Calculations on the 12 O atoms (those within 4 Å of the defect) at an O vacancy holding one H (charge +1; as H on metal; the missing O was bonded to 2 In, 1 Ga and 1 Zn; nearest metals Ga at 1.7 Å, Zn at 2.0 Å, In at 2.6 Å, In at 2.9 Å and Ga at 3.2 Å) in low-density amorphous structure of InGaZnO₄ at 5.53 grams per cubic centimetre with r2SCAN meta-GGA (remark: not checked against measurements; a learned potential made the glass; without the cell's charged background, about 0.2 eV higher per unit of positive charge) yield a mean O 1s binding energy shift in the initial-state approximation, relative to the same atoms without the defect of 0.12 eV.